{"compound": "(001)-oriented low-temperature orthorhombic NaCN surface", "space_group": "Pmmn, #59", "system": "film 9.7 angstroms in thickness", "method": "DFT (LDA)", "ionization potential [eV]": 7.18}
{"compound": "(110)-oriented BaAgInP2 surface", "space_group": "C2/m, #12", "system": "film 8.1 angstroms in thickness", "method": "MS-B86bl", "ionization potential [eV]": 3.25}
{"compound": "CoSb2O3Br2", "system": "chlorine on the oxygen site (Cl_O) (site 2 of 2) in a sheet, 1 of 12 replaced", "method": "r2SCAN+rVV10", "remark": "not the ground state; doubtful", "ionization potential [eV]": 3.99}
{"compound": "(10-10)-oriented hexagonal LiIO3 surface", "system": "film 4.7 angstroms in thickness", "method": "SCAN", "ionization potential [eV]": 6.53}
{"compound": "KNO2", "space_group": "P21/c", "system": "(010) surface, 14.3 Å film", "method": "DFT (LDA)", "ionization potential [eV]": 5.16}
{"compound": "(010)-oriented MnGa2O4 surface", "space_group": "C2/m, #12", "system": "film 7.5 angstroms in thickness", "method": "hybrid DFT (HSE06)", "remark": "not the ground state", "ionization potential [eV]": 5.68}
{"compound": "Ga2Al2N3P", "space_group": "R3m", "system": "(11-20) surface, 6.5 Å film", "method": "DFT-PBEsol", "ionization potential [eV]": 5.01}
{"compound": "(110)-oriented Ba2V2O7 surface", "space_group": "C2/m, #12", "system": "film 6.2 angstroms in thickness", "method": "DFT-PBEsol", "ionization potential [eV]": 5.50}
{"compound": "Sn2PtS6", "space_group": "C2/m, #12", "system": "2D slab, 2 ML", "method": "mBEEF", "ionization potential [eV]": 6.86}
{"compound": "Ga3TeSeS", "system": "aluminum on the gallium site (Al_Ga) (next to 1 Ga, 1 S and 2 Te) in a sheet, 8.33% Al substitution", "method": "HISS", "remark": "doubtful: the k-mesh, or the interpolation on it, may be too coarse", "ionization potential [eV]": 6.04}
{"compound": "CsAsF4", "space_group": "C2", "system": "(100) surface, 7.6 Å film", "method": "HSEsol+SOC", "ionization potential [eV]": 7.76}
{"compound": "ZnPSeS2", "space_group": "C2/m, #12", "system": "2D slab, 2 ML", "method": "rVV10", "ionization potential [eV]": 5.97}
{"compound": "PbTe", "system": "(11-20) thin film, roughly 11 Å in thickness, outermost Pb sites occupied by Hg", "method": "DFT (r2SCAN)", "ionization potential [eV]": 5.02}
{"compound": "(11-20)-oriented BaTiF6 surface", "space_group": "R-3m, #166", "system": "film 7.4 angstroms in thickness", "method": "hybrid DFT (HSE06)", "ionization potential [eV]": 10.82}
{"compound": "CsHO", "space_group": "Pnma", "system": "(100) surface, 8.8 Å film", "method": "DFT (LDA)", "ionization potential [eV]": 3.92}
{"compound": "TiSn3S3Se5", "space_group": "Pm, #6", "system": "2D slab, 1-layer", "method": "HSEsol+SOC", "remark": "doubtful", "ionization potential [eV]": 6.49}
{"compound": "Pd2GeO6", "system": "fluorine on the oxygen site (F_O) (next to 2 Ge and 1 Pd) in a sheet, 1 of 30 replaced", "method": "DFT (r2SCAN)", "ionization potential [eV]": 7.35}
{"compound": "(11-20)-oriented ordered ZnS0.5Te0.5 surface", "space_group": "R3m, #160", "system": "film 4.0 angstroms in thickness", "method": "SCAN", "ionization potential [eV]": 5.96}
{"compound": "(11-20)-oriented InAl3PAs3 surface", "space_group": "P3m1, #156", "system": "film 10.1 angstroms in thickness", "method": "DFT (r2SCAN)", "ionization potential [eV]": 5.48}
{"compound": "YScN2", "space_group": "I41/amd", "system": "(110) surface, 16.6 Å film", "method": "AM05", "ionization potential [eV]": 2.69}
{"compound": "(010)-oriented Sr2PdO3 surface", "space_group": "Immm, #71", "system": "film 8.0 angstroms in thickness", "method": "revTPSS", "ionization potential [eV]": 3.21}
{"compound": "Ba2CaTeO6", "system": "(110) thin film, ~12 Å thick", "method": "HISS+SOC", "ionization potential [eV]": 7.05}
{"compound": "(010)-oriented brookite TiO2 surface", "space_group": "Pbca, #61", "system": "film 13.8 angstroms in thickness", "method": "DFT (r2SCAN)", "ionization potential [eV]": 8.12, "experiment": "TiO2 (phase not stated): ionisation energy 7.3 eV"}
{"compound": "(100)-oriented Cs2MoOF5 surface", "space_group": "I4mm, #107", "system": "film 9.7 angstroms in thickness", "method": "DFT-PBEsol", "ionization potential [eV]": 4.25}
{"compound": "Mg3N2", "space_group": "P63/mmc", "system": "(10-10) surface, 6.0 Å film", "method": "vdW-DF-cx", "ionization potential [eV]": 3.48}
{"compound": "(010)-oriented ScIrO4 surface", "space_group": "P21/c, #14", "system": "film 7.6 angstroms in thickness", "method": "hybrid DFT (HSE06)", "ionization potential [eV]": 6.67}
{"compound": "LiO", "space_group": "Pnma", "system": "(001) surface, 6.2 Å film", "method": "hybrid DFT (HSE06)", "ionization potential [eV]": 4.88}
{"compound": "RbBS2", "system": "(11-20) thin film, roughly 8 Å in thickness, outermost Rb sites occupied by Cs", "method": "DFT-PBEsol", "ionization potential [eV]": 3.87}
{"compound": "Mo2S2SeTe", "space_group": "Pm, #6", "system": "2D slab, 1-layer", "method": "rVV10", "remark": "doubtful", "ionization potential [eV]": 5.22}
{"compound": "Tl2HgBr4", "space_group": "C2/m", "system": "(001) surface, 7.7 Å film", "method": "hybrid DFT (HSE06)", "ionization potential [eV]": 6.38}
{"compound": "Sr3Ga2O6", "space_group": "I4/mmm", "system": "(101) surface, 7.6 Å film", "method": "vdW-DF2", "ionization potential [eV]": 5.06}
{"compound": "Mo3S5Te", "system": "phosphorus on the sulfur site (P_S) (site 3 of 5) in a sheet, 1 of 15 replaced", "method": "DFT-PBEsol", "remark": "doubtful", "ionization potential [eV]": 5.27}